Calculated properties

With r2SCAN+rVV10 shifted to the HSE06 gap, we obtain for rhombohedral Br₆In₂SnSr in R3, #146 an onset of direct absorption at 1 per μm of 3.45 eV, a calculated onset above band gap of 0.14 eV, an onset of direct absorption at 10 per μm of 3.97 eV, a direct absorption at 589 nm of 0.00 per μm and an efficiency of an ideal solar cell 0.5 μm thick by direct absorption of 1.6 %. Calculations on TlBaI3 in R-3 with r2SCAN+rVV10 yield a band centre from the valence band top (filled shells, I 5p) of -1.30 eV.